HSE06 run on Ag3Sn (P63/mmc, hexagonal), (10-10) surface plane, 10.3 Å thin film finished: workfunction = 4.3 eV
mBEEF run on NbPd2, (010)-oriented slab, around 10 Å in thickness finished: workfunction = 4.4 eV
r²SCAN run on FeCr2Se4 (C2/m, monoclinic), (110) surface plane, 10.2 Å thin film finished: workfunction = 5.0 eV
r²SCAN run on Zr2SeTe3 (Pm), sheet, 2 layers finished: workfunction = 5.0 eV
r2SCAN+SOC run on Pt2Pd7 (P-62m, hexagonal), (10-10) surface plane, 13.1 Å thin film finished: workfunction = 5.4 eV
r²SCAN run on Nb2Pd (I4/mcm, tetragonal), (101) surface plane, 7.9 Å thin film finished: workfunction = 4.1 eV
BLYP run on TiRh5 (Cmmm), (100) surface, 7.6 Å film finished: workfunction = 4.4 eV
r²SCAN run on WPt12 (Im-3, cubic), (001) surface plane, 7.4 Å thin film finished: workfunction = 5.6 eV
GGA-PBEsol run on Co3PtPd2, (100)-oriented slab, ~11 Å thick, indexed on the ordered crystal's axes, outermost Pd replaced by Ni finished: workfunction = 4.7 eV
GGA-PBEsol run on MgZrAg (P4/nmm, tetragonal), (100) surface plane, 11.5 Å thin film finished: workfunction = 3.6 eV
r2SCAN+D3(BJ)-ATM run on Mg2ScSn3 (Cmmm, orthorhombic), (100) surface plane, 6.7 Å thin film finished: workfunction = 4.0 eV
r2SCAN+rVV10 run on Y5GeTe4 (I4/m, tetragonal), (001) surface plane, 12.0 Å thin film finished: workfunction = 3.0 eV
r²SCAN run on Nb8V2Mo (C2/m, monoclinic), (001) surface plane, 10.6 Å thin film finished: workfunction = 3.8 eV
HSE06 run on ScAuSn, (10-10)-oriented slab, ~8 Å thick, indexed on the ordered crystal's axes, outermost Au replaced by Cu finished: workfunction = 4.3 eV
HSE06 run on TaSn2 (P6222, hexagonal), (11-20) surface plane, 11.6 Å thin film finished: workfunction = 4.2 eV
LDA run on SrRh2Sn2 (I4/mmm), (101) surface, 4.1 Å film (remark: doubtful) finished: workfunction = 4.3 eV